1. tetragonal PbTiO3 (P4mm), P on Ti's site: DD-RSH-CAM (remark: this method missed its lab check on levels) zero-phonon line for hole capture in charge state 0 2.72 eV, relaxation energy E_rel (hole capture, initial charge 0) 1.19 eV, avg. phonon energy (h⁺ capture at q = 0) 75 meV, lower limit on the Huang–Rhys factor for hole capture by a center of charge 0 15.9, classical activation energy for non-radiative capture of a hole by the defect with charge 0 0.49 eV, vertical emission energy for radiative hole capture by the 0 state 1.53 eV
2. a-SiO₂ (4.1 Si-CH₃/nm²), surface Si atom (bonded to 2 O and C, and to C of the adsorbate; 1.8 Å below the adsorbate-free surface's top heavy atom) beside reacted AlMe3 (split into C2H6Al (on O) and CH3 (on Si)), coverage = 0.69/nm2: r2SCAN on r2SCAN+rVV10 geometries (remark: one small patch, and a learned potential made the glass; other products may be lower) ground-state Bader charge of Si 3.02 e, final-state Bader charge of Si, including the core-hole charge 2.61 e
3. C2/CoSi(100) with mixed Co/Si termination: rev-vdW-DF2 (remark: this method missed its lab check) E_f (vs. CH₄(g), H₂(g)) 3.94 eV
4. hydroxylated (1̄11) face of monoclinic-phase HfO₂ bearing 2.3 terminal and 2.3 bridging OH groups per square nanometer, surface Hf atom (bonded to 6 O, and to N of the adsorbate; 1.8 Å below the adsorbate-free surface's top heavy atom; one of 2 alike) beside the adsorbed product of the step O-H* + HfCp(NMe2)3 → O-Hf(C5H5)(NMe2)2* + HNMe2, coverage = 0.76/nm2: PBEsol ΔSCF on r2SCAN+rVV10 geometries (remark: its lab check passed, but had no case like this; its calibration, in a metal, may not carry over; the product may have lower forms; less sure for a transition metal in a compound) Hf 4f7/2 core-electron binding energy (CEBE) from the adsorbate-free substrate's vacuum level on a scale anchored to one measured line 20.97 eV